When SiO2 in Cc (+1.6% biaxial strain in the (010) plane) is calculated with BKS (force field) (remark: doubtful: it relaxed to a cell whose proportions differ from the given one's by over 8%), the mean in-plane stress, positive in tension is 2.419 GPa.
We ran HSE06 on hexagonal Al3Ga2ZnMg3 in P-62m, No. 189 and found that its energy of formation is -0.10 eV per atom.
When trigonal SnRu2MnSc2 in P-3m1, No. 164 is calculated with PBEsol, the density of states within about 0.2 eV of the Fermi level is 0.514 states/eV per atom, the spin polarisation near the Fermi level is -44.11 %, the shear modulus (Hill average) is 71.73 GPa, the Young's modulus (Hill average) is 185.1 GPa, the elastic constant C11 is 250.3 GPa and the elastic constant C12 is 101.7 GPa.
We ran HSE06 on HfZr3Ga4Sb4 in I4mm and found that its calculated band gap is 0.00 eV.
When orthorhombic tritin tetroxide in Pbam, No. 55 is calculated with MS-PBEl, the calculated smallest direct gap is 1.263 eV.
We ran PBEsol on orthorhombic NbTa2CN2 in Ama2, No. 40 (fixed Ta2VCN2 cell) and found that its resistivity at 300 K is 20.4 μΩ cm.
When hexagonal ZrSc3 in P-6m2, No. 187 is calculated with PBEsol, the energy of formation is 0.00 eV per atom.
We ran HSE06 on rhombohedral AlGaB2N4 in R3m, No. 160 (9 GPa) and found that its calculated smallest direct gap is 5.207 eV.